Formula, Space group, System, Method, Result
O12 Sc6 Ta1, "R-3, rhombohedral", cell parameters taken from Gd6TaO12, DFT (r2SCAN), electronic DOS in a window of about ±0.4 eV centered on the Fermi energy 0.589 states/eV per atom
C5H5NS3, "P-1, triclinic", -, HISS, theoretical VBM–CBM gap 2.47 eV